First-principles data

PBEsol predicts that Cu2HgSnSe2S2 (Fmm2) (+1.6% biaxial strain in the (001) plane, other dimensions held) has an energy relative to the unstrained cell of 4.677 meV/atom and a mean in-plane stress, positive in tension of 2.155 GPa.

r²SCAN gives CoB (Pnma, no. 62) (+3% shear, axes [100] and [010]) an energy relative to the unstrained cell of 3.740 meV/atom and a shear stress of 5.300 GPa.

PBEsol gives AgLi2IrH6 (P-3m1, no. 164) (biaxially strained by +1% in the (0001) plane) an energy relative to the unstrained cell of 0.387 meV/atom and a mean in-plane stress, positive in tension of 0.734 GPa.

PET-MAD-S 1.6 (machine-learned potential) predicts that Ta3WS6 (R3, no. 146) (uniaxially strained by +1.6% along [11-20]) has an energy relative to the unstrained cell of 1.566 meV/atom and a uniaxial stress, positive in tension of 1.683 GPa.

PET-OMat-S (machine-learned potential) predicts that Nb5WCo4 (P4/mmm, no. 123) (uniaxially strained by +0.75% along [001]) (remark: doubtful: it relaxed to a cell whose proportions differ from the given one's by over 8%) has an energy relative to the unstrained cell of 0.256 meV/atom and a uniaxial stress, positive in tension of 0.750 GPa.

PET-OMat-S (machine-learned potential) predicts that TiCoSi (P-62m, no. 189) (+0.75% shear, axes [11-20] and [0001]) has an energy relative to the unstrained cell of 0.271 meV/atom and a shear stress of 0.901 GPa.

PET-OMat-S (machine-learned potential) predicts that Mo3Sb7 (Im-3m) (-2% uniaxial strain along [001]) has an energy relative to the unstrained cell of 3.790 meV/atom and a uniaxial stress, positive in tension of -2.655 GPa.

HSE06 gives Ba6SnO8 (Fm-3m, no. 225) (biaxially strained by +1.5% in the (001) plane) (remark: doubtful: two programs disagree under PBEsol) an energy relative to the unstrained cell of 3.622 meV/atom.

PET-OMat-S+D3(BJ) (machine-learned potential) gives CaWO4 (I41/a, no. 88) (+4.5% shear, axes [110] and [001]) an energy relative to the unstrained cell of 1.919 meV/atom and a shear stress of 1.010 GPa.

PBEsol gives CdIn2SiO6 (R3, no. 146) (uniaxially strained by +1.5% along [0001]) an energy relative to the unstrained cell of 1.474 meV/atom and a uniaxial stress, positive in tension of 3.019 GPa.

TM gives GaAl4N2P3 (I-4m2, no. 119) (uniaxially strained by +0.5% along [001]) an energy relative to the unstrained cell of 0.097 meV/atom and a uniaxial stress, positive in tension of 0.412 GPa.

PET-OMAD-S (machine-learned potential) gives AgSe (I4/m, no. 87) (uniaxially strained by -2.4% along [001]) an energy relative to the unstrained cell of 5.934 meV/atom and a uniaxial stress, positive in tension of -3.361 GPa.

PET-OMat-S (machine-learned potential) predicts that In4Ga2N3As3 (P3m1) (+2.25% biaxial strain in the (0001) plane) has an energy relative to the unstrained cell of 6.784 meV/atom and a mean in-plane stress, positive in tension of 2.292 GPa.

PET-OMat-S (machine-learned potential) predicts that SrSn3Ti4O12 (Amm2) (-1.5% uniaxial strain along [010], other dimensions held) has an energy relative to the unstrained cell of 1.643 meV/atom and a uniaxial stress, positive in tension of -2.497 GPa.

PBEsol predicts that NbAs (I41md, no. 109) (+1.12% shear, axes [001] and [110]) has an energy relative to the unstrained cell of 0.358 meV/atom and a shear stress of 0.775 GPa.

SevenNet-0 (machine-learned potential) predicts that Cd7Se3Te4 (R3m, no. 160) (+1.2% shear, axes [1-100] and [0001]) has an energy relative to the unstrained cell of 0.139 meV/atom and a shear stress of 0.111 GPa.